crystal & case & theory & remark & C_Q (e²qQ/h) of ¹⁷O [MHz] \\
\hline
reduced-density amorphous InGaZnO4 (ρ = 4.75 g cm⁻³) & O atom (bonded to 1 In, 1 Ga and 1 Zn; 3.56 Å from the defect) at an O vacancy holding two H (charge 0; as two H on metals; the missing O was bonded to 2 In, 1 Ga and 1 Zn; nearest metals In at 2.0 Å, Ga at 2.3 Å, In at 2.5 Å, Zn at 2.5 Å and Zn at 3.4 Å) & LAK on r2SCAN geometries & such values missed their lab check; a learned potential made the glass & 4.77 \\